TaCl₅ on an otherwise clean W(110) surface, non-dissociative adsorption, θ = 0.88 nm⁻² | r²SCAN+rVV10 (remark: partly dissociated, with a bond stretched by over 18%; at best metastable, as a reacted form is lower in r2SCAN+rVV10) | d_min(Ta_ads-W_surf) 2.58 angstrom | d_min(Cl_ads-W_surf) 2.52 angstrom | largest adsorption-induced change in Ta-Cl bond length 0.546 angstrom